Computed values

Task: estimate the rev-vdW-DF2 result for SiHCl₃* → SiHCl₂* + Cl* on Co/Si-terminated CoSi₂(110) (remark: this method missed its lab check; it probably has a faster way to split).
Answer: transition-state energy relative to the adsorbed reactant 0.37 eV and energy of the activated complex relative to the reactant in the gas phase -0.07 eV

Task: estimate the r2SCAN meta-GGA result for interstitial Au in α-quartz SiO2 (P3221) (net spin 1 μB at charge +2 and 0 μB at charge +1) (remark: one charge would lose its carrier to a band; from an extrapolated curve; such barriers missed their lab check, and real ones can be far lower).
Answer: Marcus activation energy for hole capture by the defect in charge state +1 0.26 eV

Q: What does HSE06+rVV10 on r2SCAN+rVV10 geometries give for Pt adatom on free-standing graphene with a divacancy (remark: the same calculation in r2SCAN+rVV10 missed its lab check)?
A: The binding energy at the most stable site, relative to the free atom (positive = bound) is 7.47 eV, the energy of the transition state for crossing the sheet, with the free atom as zero is -7.39 eV, the energy at the most stable site relative to an adatom on the pristine sheet is -5.87 eV and the energy difference between the penetration transition state and an adatom on the pristine sheet, positive if the transition state is higher is -5.79 eV.

Task: estimate the r2SCAN+rVV10 result for perovskite-type CaTiO₃ (stress-free, space group Pnma, pseudocubic axes a ≤ b ≤ c) (remark: this method missed its lab check; the soft mode is very sensitive to the pseudopotentials).
Answer: soft-mode frequency along the a axis 77 cm^-1, soft-mode frequency along the b axis 58 cm^-1, frequency of the soft mode polarized along c 58 cm^-1, relative contribution of the soft mode to the lattice dielectric constant along a 0.58, fraction of the b-axis ionic permittivity due to the soft mode 0.59 and relative contribution of the soft mode to the lattice dielectric constant along c 0.59